Compound	Symmetry	Case	Theory	Remark	Result
NbCo3C4	Pm-3m	-	r²SCAN	-	elastic Debye temperature θ_D 724.7 K
Ba4Sr3Ca2	C2/m	(100) facet, 9.0 Å thick	r²SCAN	-	surface energy 0.42 J/m2
HgZn2Te3	Imm2	-	GGA-PBEsol	-	isotropic aggregate V_S 1.750 km s⁻¹; elastic Debye temperature θ_D 187.8 K
ScOBr (scandium oxide bromide)	Pmmn	-	LDA	-	average electron effective mass 1.51 m0
K3Ta2PbO9	P-3m1	neutral Pb antisite on the Ta site, 30-atom supercell	LDA	-	average DOS within approximately ±0.4 eV of the Fermi level 0.559 states/eV per atom
ScBi2S4Br	C2/m	neutral S antisite on the Bi site, 48-atom supercell, elemental reference states	MS2	doubtful: it includes the strain energy of another functional's geometry	formation enthalpy 2.92 eV
Zr2CoGa3	P6_3/mmc	(10-10) facet, 4.5 Å thick	GGA-PBEsol	-	work function Φ 3.73 eV
YPdGe2	Cmcm	(001) surface, 8.5 Å film	GGA-PBEsol	-	average DOS within approximately ±0.2 eV of the Fermi level 0.474 states/eV per atom